When monoclinic C16H12CuN4O4 in C2/c is calculated with r2SCAN+rVV10, the stiffness coefficient c44 is 14.0 GPa, the stiffness coefficient c55 is 8.9 GPa, the stiffness coefficient c66 is 8.1 GPa, the stiffness coefficient c15 is 0.4 GPa, the stiffness coefficient c25 is 2.2 GPa and the stiffness coefficient c35 is 1.1 GPa.
We ran DFT-r2SCAN on CaLaB12 in P4/mmm and found that its ε_2^inter(3 eV) is 5.6 and its ε_2^inter(5 eV) is 8.9.